The N–vacancy pair (V_Ge–N_Ge) in diamond-cubic Ge (#227) (at the measured lattice, charge 0, spin 1/2, about Cs symmetry) was studied in HSE06 (remark: probably depends on the cell's size; sensitive to the k-mesh), where its total net spin on germanium atoms equals 1.00 electrons and its total net spin on nitrogen atoms equals 0.00 electrons.